DFT results

With HSE06, we obtain for Au substituting for Co (9-fold site) in ZrCoZn [P31m] (1 in 9) a N(E) within ~0.4 eV of E_F of 0.472 states/eV per atom, a spin polarization near the Fermi level of 10.41 % and a maximum local spin moment of 1.896 μB. Calculations on BaCuO2 [No. 123] with r2SCAN+D4 yield a N(E) within ~0.4 eV of E_F of 0.202 states/eV per atom. With r2SCAN, we obtain for Sn substituting for Ga (14-fold site) in ScRuGa3 [Pm-3m] (1 in 18) a N(E) within ~0.4 eV of E_F of 0.329 states/eV per atom. With r2SCAN+rVV10, we obtain for TaV2Ga [No. 123] a N(E) within ~0.4 eV of E_F of 0.782 states/eV per atom. With HSE12s, we obtain for Ti10Si7 [No. 162] a N(E) within ~0.4 eV of E_F of 0.515 states/eV per atom. With MS0, we obtain for Au6In [No. 123] (remark: doubtful: the k-mesh, or the interpolation on it, may be too coarse) a N(E) within ~0.4 eV of E_F of 0.320 states/eV per atom. Calculations on CaPtSi [P213] with rMS-RPBEl yield a N(E) within ~0.4 eV of E_F of 0.267 states/eV per atom. Calculations on a neutral Zn-on-Ti antisite in Ti4Pd4Zn [I4/mmm] (27-atom cell) with PBEsol yield a N(E) within ~0.4 eV of E_F of 0.898 states/eV per atom. Calculations on Bi2AsTe [R-3m] with r2SCAN+SOC yield a N(E) within ~0.4 eV of E_F of 0.475 states/eV per atom. Calculations on a Lu_Nb center in Nb2AlC MAX phase [No. 194] (1 in 16) with r2SCAN yield a N(E) within ~0.4 eV of E_F of 0.339 states/eV per atom. Calculations on a Zn_Nb center in 1T-NbS2 (11.1% Zn) with HSE06+D3(BJ) yield a N(E) within ~0.4 eV of E_F of 0.328 states/eV per atom. Calculations on Pd5Te [No. 12] with r2SCAN+SOC yield a N(E) within ~0.4 eV of E_F of 0.562 states/eV per atom. Calculations on an O_N center in LaVN2 [No. 144] (1 in 18) with HSE12s yield a N(E) within ~0.4 eV of E_F of 0.463 states/eV per atom. Calculations on a neutral Pd vacancy (site 1 of 2) in PtPd2Te3Se3 [P3m1] (36-atom cell) with HLE17 yield a N(E) within ~0.4 eV of E_F of 0.483 states/eV per atom. Calculations on a Ge_Ga center (site 1 of 2) in AgGa2Se4 [No. 82] (1 in 10) with r2SCAN (remark: doubtful: it relaxed to a cell whose proportions differ from the given one's by over 8%) yield a N(E) within ~0.4 eV of E_F of 0.570 states/eV per atom. With BEEF-vdW, we obtain for BaAgAlGaSn [No. 5] a N(E) within ~0.4 eV of E_F of 0.367 states/eV per atom. With HISS, we obtain for a Ru_Rh center (site 1 of 3) in Sr2LaRh4Sb3 [No. 21] (1 in 12) a N(E) within ~0.4 eV of E_F of 0.388 states/eV per atom. With r2SCAN, we obtain for a Sn_In center (site 3 of 3) in In5Ga2Sb7 [No. 22] (1 in 15) a N(E) within ~0.4 eV of E_F of 0.404 states/eV per atom. With r2SCAN, we obtain for a Co_Fe× center (site 1 of 2) in ZrFeCo2 [No. 12] (36-atom cell) a N(E) within ~0.4 eV of E_F of 0.893 states/eV per atom, a spin polarization near the Fermi level of -40.05 %, a net spin magnetic moment per cell of 40.03 μB and a maximum local spin moment of 2.798 μB. Calculations on a neutral Li interstitial in LaNiO3 [Imma] (40-atom cell) with PBEsol yield a N(E) within ~0.4 eV of E_F of 0.363 states/eV per atom, a net spin magnetic moment per cell of 0.000 μB and a maximum local spin moment of 0.000 μB. With r2SCAN, we obtain for a V_Au× center (site 1 of 4) in Au4Ag5InSn2 [No. 156] (48-atom cell) a N(E) within ~0.4 eV of E_F of 0.303 states/eV per atom. Calculations on a V_Fe× center in Fe2Co3 [No. 139] (25-atom cell) with r2SCAN yield a N(E) within ~0.4 eV of E_F of 0.547 states/eV per atom, a spin polarization near the Fermi level of -53.22 %, a net spin magnetic moment per cell of 52.36 μB and a maximum local spin moment of 2.906 μB. With PBEsol, we obtain for BaSrCaFeO6 [No. 216] a N(E) within ~0.4 eV of E_F of 0.492 states/eV per atom, a spin polarization near the Fermi level of -41.29 % and a maximum local spin moment of 2.205 μB. Calculations on LaPtPdIn [P-6m2] with HSE06 yield a N(E) within ~0.4 eV of E_F of 0.393 states/eV per atom.